Calculated properties

monoclinic Ru3CuAl4 (P2/m) | MACE-MPA-0 (machine-learned potential) | wavenumber of the lowest-lying optical phonon at the Brillouin zone centre (negative if imaginary) 81.00 cm⁻¹
tetragonal BaAuZn2Ge (I4mm) | DFT-HSE06 | wavenumber of the lowest-lying optical phonon at the Brillouin zone centre (negative if imaginary) 72.29 cm⁻¹